{"compound": "Al diffusion along the coincident-site Ru(0001)/TiN(111) heterointerface (Ti-terminated TiN)", "system": "periodic interface cell with 16:13 surface cells, 13.9° between the lattices, TiN strain 0.3% × 0.3%", "method": "RPBE", "remark": "the same calculation in r2SCAN missed its lab check; an idealized interface", "energy of the segregated solute minus that at its most stable site in bulk Ru [eV]": -0.25}
{"compound": "Rh diffusion along the (10-11)[1-210] symmetric tilt grain boundary in hcp Ru", "method": "DFT-PBEsol", "remark": "the same calculation in r2SCAN missed its lab check", "energy of the segregated solute minus that at its most stable site in bulk Ru [eV]": -0.03}